Calculated properties

- In₅N₂PSb₂ (space group Imm2): hybrid DFT (HSE06) density of states within about 0.4 eV of the Fermi energy 0.069 states/eV per atom